DFT results

| Crystal | Symmetry | Case | Functional | Remark | Result |
|---|---|---|---|---|---|
| Pr2CrC2 (praseodymium chromium carbide) | Pnma | - | PBE | - | volume 18.0 Å3/atom |
| BiSb3Te6 | - | two-dimensional crystal, under an in-plane biaxial strain of +0.5% | PBEsol | doubtful | mh* (harmonic average over directions) 0.612 mₑ |